First-principles data

| formula | symmetry | theory | remark | computed band gap [eV] |
|---|---|---|---|---|
| Li3NiCoMnO6 | C2 | r2SCAN+U | - | 2.30 |
| Ti<sub>2</sub>O | Pnnm, No. 58 | r2SCAN | - | 0.00 |
| Tl<sub>2</sub>Pt<sub>3</sub>Se<sub>4</sub> | P2/m, No. 10 | HSE06 | - | 0.77 |
| TlCu3S2 | R-3m | HSE06 | - | 1.23 |
| K2SnSiTe4 | I-42m | r2SCAN+rVV10 | - | 0.74 |
| NaGaS<sub>2</sub> | I-42d, No. 122 | HSE06 | - | 3.81 |
| Ac<sub>2</sub>CoTiO<sub>6</sub> | Fm-3m, No. 225 | r2SCAN+U | - | 2.51 |
| MgCoO<sub>2</sub> | Pna2<sub>1</sub>, No. 33 | r2SCAN+U | - | 2.28 |
| OsSbTe | P2<sub>1</sub>/c, No. 14 | HSE06 | - | 1.42 |
| Ca2C3 | C2/m | evGW0 | - | 2.22 |
| ordered BaAs<sub>0.5</sub>P<sub>2.5</sub> | P1, No. 1 | HSE06 | - | 0.42 |
| ScZnGa | Pnma, No. 62 | r2SCAN | - | 0.00 |
| RaCd<sub>2</sub>P<sub>2</sub> | I4/mmm, No. 139 | HSE06 | - | 0.91 |
| MgI<sub>2</sub>O<sub>8</sub> | P2, No. 3 | r2SCAN | - | 1.94 |
| BaV2F6 | P63/mcm | HSE06 | - | 3.39 |
| ZnDyCsSe₃ | #63 | HSE06 | 4f levels left out | 3.04 |